Task: estimate the r²SCAN result for one impact of a neutral 15 eV Ar atom on Si(100)-(2×1), with one F on each dimer atom (incident along the normal, aimed at a point 0.1 Å from the highest Si atom, on a line that passes 0.59 Å from F 1.5 Å above the top and 0.10 Å from Si at the top, slab at 0 K) (remark: not checked against measurements; one trajectory, not a mean).
Answer: residual energy change ΔE (relaxed slab and departed species at rest minus unperturbed slab and free projectile) 2.82 eV